Calculated properties

crystal & symmetry & system & functional & cutoff frequency for 50% of the phonon heat transport [1/cm] & cutoff frequency for 90% of the phonon heat transport [1/cm] \\
\hline
Co$_2$(OH)$_3$Br & No. 12 & temp. 300 K & r2SCAN+U & 58 & 115 \\
Cu$_2$WS$_4$ & No. 111 & temp. 300 K & r2SCAN+rVV10 & 44 & 108 \\
Rb$_2$PtAs$_2$ & No. 63 & temp. 300 K & r2SCAN+rVV10 & 22 & 77 \\
KGdTe$_2$ & No. 166 & temp. 300 K & r2SCAN+rVV10 & 51 & 106 \\
BaZnP$_2$O$_7$ & No. 2 & temp. 300 K & r2SCAN & 50 & 188 \\
Sc$_4$In$_2$O$_9$ & No. 165 & temp. 600 K & r2SCAN & 73 & 167 \\
P-phase Cu$_2$MoS$_4$ & - & temp. 600 K & r2SCAN+rVV10 & 52 & 128 \\
CaLa$_2$S$_4$ & No. 122 & temp. 300 K & r2SCAN & 43 & 130 \\
LaCo$_3$Cr$_4$O$_{12}$ & No. 204 & temp. 600 K & r2SCAN+U & 80 & 265 \\
scheelite HoVO$_4$ & - & temp. 300 K & r2SCAN & 65 & 237 \\
Ni$_2$Co(PO$_4$)$_2$ & No. 4 & temp. 300 K & r2SCAN+U & 67 & 140 \\
Ti$_4$SiN$_3$ & No. 194 & temp. 300 K & r2SCAN & 136 & 240 \\
Al$_2$BiP & No. 122 & temp. 600 K & r2SCAN+rVV10 & 32 & 67 \\
Cs6InAs3 & P21/m & at 300 K & r2SCAN+rVV10 & 20 & 78 \\
Ca$_2$W$_3$O$_8$ & No. 8 & temp. 300 K & r2SCAN+U & 57 & 129 \\
chalcopyrite MgSnAs$_2$ & - & temp. 300 K & r2SCAN+rVV10 & 34 & 85 \\
Na$_6$WO$_6$ & No. 148 & temp. 300 K & r2SCAN & 64 & 209 \\
TbCuB$_5$O$_{10}$ & No. 72 & temp. 300 K & r2SCAN & 87 & 399 \\
BiInO$_3$ & No. 62 & temp. 300 K & r2SCAN & 44 & 195 \\
CuCd$_2$(PO$_4$)$_2$ & No. 2 & temp. 300 K & r2SCAN & 46 & 147 \\
Cu2F5 & C2/c & at 300 K & r2SCAN & 64 & 195 \\
Mg6HfO8 & Fm-3m & at 600 K & r2SCAN & 88 & 258 \\
fluorite-type RaF$_2$ & - & temp. 300 K & r2SCAN & 45 & 85 \\
Co2MnGe & Fm-3m & at 300 K & r2SCAN & 155 & 226 \\